Calculated properties

HSE06 predicts that ordered SnS$_{1.5}$Se$_{0.5}$ (space group No. 10) (remark: doubtful: it includes the strain energy of another functional's geometry) has a ΔE relative to the P21/m configuration of 1.336 meV per atom.